DFT results

baddeleyite (zirconium(IV) oxide), hydrogen interstitial defect neighboring a hydrogen interstitial defect, charge +1, spin 1/2, about C1 symmetry, nucleus: Zr with 7 O at 2.07 to 2.27 Å, 3.25 Å from the atom with the most spin | DD-PBE0 on HSE06 geometries (remark: not checked against measurements; this charge is never the stable one) | e²qQ/h (⁹¹Zr): -16.3 MHz